Crystal	Symmetry	Theory	Density of states within about 0.4 eV of the Fermi level [states/eV per atom]
Hf2PdNi3Al2	No. 156	r2SCAN+rVV10	0.525